DFT results

bare Cu(110) surface, reaction MoCl5 → MoCl4* + Cl* at a full inhibitor layer of aniline (bound by aniline → C6H6N* + ½ H2; 3.7 per nm²), less one molecule per cell,, surface cell area 1.08 nm²
functional: r²SCAN+rVV10
remark: not checked against measurements; other bonds change too; the inhibitors move aside, over an unknown barrier
apparent activation energy relative to the separated reactants: -3.71 eV
activation barrier from the adsorbed state: 0.17 eV
ETS(inhibited) − ETS(uninhibited), each at its best site: 1.21 eV
reaction energy to the adsorbed products, relative to the separated reactants: -3.96 eV

amorphous HfO2 with 6.7 OH/nm², reaction O-H* + HfCl4 → O-HfCl3* + HCl at a full inhibitor layer of butyltrihydroxysilane (bound by Si(nBu)(OH)3 + OH* → SiC4H11O3* + H2O; 4.2 per nm²), less one molecule per cell,, surface cell area 1.19 nm²
functional: ωB97M-V//r²SCAN+rVV10
remark: not checked against measurements; from a constrained structure, not a true saddle; one patch of a glass that a learned potential made; the reference layer relaxed to a lower form
apparent activation energy relative to the separated reactants: -0.83 eV
activation barrier from the adsorbed state: 0.94 eV
ETS(inhibited) − ETS(uninhibited), each at its best site: 0.77 eV

TiN(100) (clean surface), reaction Mo(cht)(CO)3 → C10H7MoO3* + H* (by C-H scission, on the surface's metal atoms; Mo(cht)(CO)3 = tricarbonyl(cycloheptatriene)molybdenum) at a full inhibitor layer of trimethoxy(propyl)silane (bound by Si(nPr)(OMe)3 → SiC5H13O2* + CH3O*; 1.7 per nm²), less one molecule per cell,, surface cell area 1.78 nm²
functional: rev-vdW-DF2//r²SCAN+rVV10
remark: not checked against measurements; from a constrained structure, not a true saddle
apparent activation energy relative to the separated reactants: 0.26 eV
activation barrier from the adsorbed state: 1.66 eV
ETS(inhibited) − ETS(uninhibited), each at its best site: 0.43 eV

bare Pt(111) surface, reaction MoCl5 → MoCl4* + Cl* at a full inhibitor layer of butylphosphonic acid (bound by BuPO3H2 → PC4H10O3* + ½ H2; 4.8 per nm²), surface cell area 1.67 nm²
functional: r²SCAN+rVV10
remark: not checked against measurements; the inhibitors move aside, over an unknown barrier; the top may be a constrained point on the way into the layer
apparent activation energy relative to the separated reactants: 1.31 eV
ETS(inhibited) − ETS(uninhibited), each at its best site: 4.41 eV

(0001)-oriented wurtzite ZnO with a hydroxyl-terminated surface carrying 5.6 bridged OH groups/nm², reaction [C6H5N]H* + MoCl5 → [C6H5N]MoCl4* + HCl at a full inhibitor layer of aniline (bound by aniline + OH* → C6H6N* + H2O; 4.9 per nm²), surface cell area 1.44 nm²
functional: rev-vdW-DF2//r²SCAN+rVV10
remark: not checked against measurements; from a constrained structure, not a true saddle; the polar slab has an unscreened field
apparent activation energy relative to the separated reactants: 3.66 eV

amorphous Si3N4 with 4.3×10¹⁴ cm⁻² NH2 and 4.3×10¹⁴ cm⁻² NH, reaction N-H* + MoCl5 → N-MoCl4* + HCl at a full inhibitor layer of butyltrihydroxysilane (bound by Si(nBu)(OH)3 + NH2* → SiC4H11O3* + NH3; 3.4 per nm²), surface cell area 1.16 nm²
functional: rev-vdW-DF2//r²SCAN+rVV10
remark: not checked against measurements; a higher saddle may lie on the way; from a constrained structure, not a true saddle; its edge-sharing tetrahedra may be unusually reactive; one patch of a glass that a learned potential made; the slab has a lower form
apparent activation energy relative to the separated reactants: 2.50 eV
ETS(inhibited) − ETS(uninhibited), each at its best site: 3.34 eV

amorphous WO3, OH coverage 4.1 nm⁻² (native WOx model), reaction O-[C5H13O2Si]* + MoO2Cl2 → O-MoO2Cl* + [C5H13O2Si]Cl at a full inhibitor layer of trimethoxy(propyl)silane (bound by Si(nPr)(OMe)3 + H* → SiC5H13O2* + CH4O; 2.0 per nm²), surface cell area 1.46 nm²
functional: r²SCAN+rVV10
remark: not checked against measurements; an unconfirmed saddle; one patch of a glass that a learned potential made
apparent activation energy relative to the separated reactants: 0.96 eV
activation barrier from the adsorbed state: 1.68 eV

bare Co(0001) surface, reaction [C4H10O3P]* + HfCl4 → Cl* + [C4H10O3P]HfCl3* at a full inhibitor layer of butylphosphonic acid (bound by BuPO3H2 → PC4H10O3* + ½ H2; 5.4 per nm²), less one molecule per cell,, surface cell area 1.47 nm²
functional: rev-vdW-DF2//r²SCAN+rVV10
remark: not checked against measurements; the top may be a constrained point on the way into the layer
apparent activation energy relative to the separated reactants: 0.33 eV

bare Ru(0001) surface, reaction Ta(NMe2)5 → Ta(NMe2)4* + NMe2* (Ta(NMe2)5 = pentakis(dimethylamido)tantalum) at a full inhibitor layer of bis(dimethylamino)dimethylsilane (bound by SiMe2(NMe2)2 → SiC6H17N2* + ½ H2; 1.9 per nm²), less one molecule per cell,, surface cell area 1.57 nm²
functional: optB88-vdW//r²SCAN+rVV10
remark: not checked against measurements; the inhibitors move aside, over an unknown barrier; the top may be a constrained point on the way into the layer
apparent activation energy relative to the separated reactants: 0.43 eV
ETS(inhibited) − ETS(uninhibited), each at its best site: 1.97 eV

amorphous SiO2 with 4.1 OH per nm², reaction O-H* + RuCpEt(CO)2 → O-RuEt(CO)2* + CpH (RuCpEt(CO)2 = dicarbonyl(cyclopentadienyl)(ethyl)ruthenium) at a full inhibitor layer of acetic acid (bound by AcOH + OH* → C2H3O2* + H2O; 3.4 per nm²), less one molecule per cell,, 1.45 nm² cell
functional: rev-vdW-DF2//r²SCAN+rVV10
remark: not checked against measurements; one patch of a glass that a learned potential made; the slab has a lower form
apparent activation energy relative to the separated reactants: 0.88 eV
activation barrier from the adsorbed state: 1.49 eV
ETS(inhibited) − ETS(uninhibited), each at its best site: 0.45 eV
reaction energy to the adsorbed products, relative to the separated reactants: 0.28 eV
E(separated products) − E(separated reactants): 1.05 eV

disordered RuO2/Ru(0001) with 3.8 OH nm⁻², a stand-in for ruthenium's native oxide, reaction O-H* + Ru(EtCp)2 → O-Ru(EtCp)* + EtCpH (Ru(EtCp)2 = bis(ethylcyclopentadienyl)ruthenium) at a full inhibitor layer of bis(dimethylamino)dimethylsilane (bound by SiMe2(NMe2)2 + H* → SiC4H12N* + C2H7N; 1.9 per nm²), less one molecule per cell,, surface cell area 1.57 nm²
functional: rev-vdW-DF2//r²SCAN+rVV10
remark: not checked against measurements; its electronic state is in doubt; one patch of a glass that a learned potential made
apparent activation energy relative to the separated reactants: 0.87 eV
activation barrier from the adsorbed state: 1.71 eV
ETS(inhibited) − ETS(uninhibited), each at its best site: 0.41 eV
reaction energy to the adsorbed products, relative to the separated reactants: 0.54 eV
E(separated products) − E(separated reactants): 0.49 eV

bare Ir(111) surface, reaction Ru(EtCp)2 → Ru(EtCp)* + EtCp* (Ru(EtCp)2 = bis(ethylcyclopentadienyl)ruthenium) at a full inhibitor layer of aniline (bound by aniline → aniline*; 1.3 per nm²), surface cell area 1.59 nm²
functional: r²SCAN+rVV10
remark: not checked against measurements; from a constrained structure, not a true saddle; the top may be a constrained point on the way into the layer
apparent activation energy relative to the separated reactants: -0.61 eV
ETS(inhibited) − ETS(uninhibited), each at its best site: 1.79 eV

bare Mo(110), reaction MoO2Cl2 → MoO2Cl* + Cl* at a full inhibitor layer of CF3C2H4SH (bound by CF3C2H4SH → C3H4SF3* + ½ H2; 5.9 per nm²), less one molecule per cell,, 1.54 nm² cell
functional: optB88-vdW//r²SCAN+rVV10
remark: not checked against measurements; the reference layer relaxed to a lower form; the top may be a constrained point on the way into the layer; the top of the way in, as none of the reaction's own was located
apparent activation energy relative to the separated reactants: 0.10 eV

bare W(110), reaction [C4H9S]* + Mo(NtBu)2(NMe2)2 → NMe2* + [C4H9S]Mo(NtBu)2(NMe2) (Mo(NtBu)2(NMe2)2 = bis(tert-butylimido)bis(dimethylamido)molybdenum) at a full inhibitor layer of butanethiol (bound by BuSH → C4H9S* + ½ H2; 6.1 per nm²), 1.48 nm² cell
functional: r²SCAN+rVV10
remark: not checked against measurements; an inhibitor lifts off the surface, over an unknown barrier; from a constrained structure, not a true saddle
apparent activation energy relative to the separated reactants: 8.23 eV
activation barrier from the adsorbed state: 8.81 eV

amorphous InGaZnO4 with 6.9 OH/nm², reaction O-H* + Hf(OtBu)4 → O-Hf(OtBu)3* + tBuOH (Hf(OtBu)4 = tetrakis(tert-butoxo)hafnium), surface cell area 2.33 nm²
functional: ωB97M-V//r²SCAN+rVV10
remark: r2SCAN+rVV10 missed its lab check on barriers; one patch of a glass that a learned potential made; the slab has a lower form
apparent activation energy relative to the separated reactants: -2.54 eV

NiAl(110) (clean surface), reaction [C4H9S]* + Ru(EtCp)2 → EtCp* + [C4H9S]Ru(EtCp) (Ru(EtCp)2 = bis(ethylcyclopentadienyl)ruthenium) at a full inhibitor layer of butanethiol (bound by BuSH → C4H9S* + ½ H2; 6.5 per nm²), surface cell area 0.92 nm²
functional: optB88-vdW//r²SCAN+rVV10
remark: not checked against measurements; a surface atom is drawn up, over an unknown barrier; an inhibitor lifts off the surface, over an unknown barrier; from a constrained structure, not a true saddle
apparent activation energy relative to the separated reactants: 3.48 eV

amorphous Al2O3 with 7.2 OH/nm², reaction O-H* + MoO2Cl2 → O-MoO2Cl* + HCl at a full inhibitor layer of (dimethylamino)dimethyl(octyl)silane (bound by SiMe2(nOct)(NMe2) + H* → SiC10H23* + C2H7N; 2.7 per nm²), less one molecule per cell,, surface cell area 1.11 nm²
functional: rev-vdW-DF2//r²SCAN+rVV10
remark: not checked against measurements; one patch of a glass that a learned potential made; the slab has a lower form; the top may be a constrained point on the way into the layer
apparent activation energy relative to the separated reactants: -0.31 eV

bare NiSi(010) surface, indexed in Pnma with b as the shortest axis, reaction [C4H9S]* + Hf(NMe2)4 → NMe2* + [C4H9S]Hf(NMe2)3 (Hf(NMe2)4 = tetrakis(dimethylamido)hafnium) at a full inhibitor layer of butanethiol (bound by BuSH → C4H9S* + H*; 4.4 per nm²), surface cell area 1.13 nm²
functional: r²SCAN+rVV10
remark: not checked against measurements; from a constrained structure, not a true saddle; the slab has a lower form
apparent activation energy relative to the separated reactants: 3.34 eV

hydroxylated hexagonal La2O3(0001), with 10.0 OH per nm², reaction MoO2Cl2 → MoO2Cl* + Cl* at a full inhibitor layer of butanethiol (bound by BuSH + OH* → C4H9S* + H2O; 5.8 per nm²), less one molecule per cell,, 1.20 nm² cell
functional: optB88-vdW//r²SCAN+rVV10
remark: not checked against measurements; the slab has a lower form; the surface has many forms, and lower ones may exist; the top may be a constrained point on the way into the layer; the top of the way in, as none of the reaction's own was located
apparent activation energy relative to the separated reactants: -0.51 eV
ETS(inhibited) − ETS(uninhibited), each at its best site: 2.32 eV

model native oxide of Mo: a-MoO3, 4.1 OH nm⁻², reaction [C5H5N]* + Ru(tmm)(CO)3 → [C5H5N]Ru(tmm)(CO)2* + CO (Ru(tmm)(CO)3 = tricarbonyl(trimethylenemethane)ruthenium) at a full inhibitor layer of pyridine (bound by pyridine → C5H4N* + H*; 2.0 per nm²), less one molecule per cell,, surface cell area 1.46 nm²
functional: optB88-vdW//r²SCAN+rVV10
remark: not checked against measurements; a structure isn't fully relaxed; from a constrained structure, not a true saddle; one patch of a glass that a learned potential made
apparent activation energy relative to the separated reactants: 1.53 eV
activation barrier from the adsorbed state: 2.45 eV